Computed values

Ba2Ag2S2Se in C2/m by GGA-PBEsol → lowest optical phonon frequency at Γ (imaginary shown as negative) 54.62 cm-1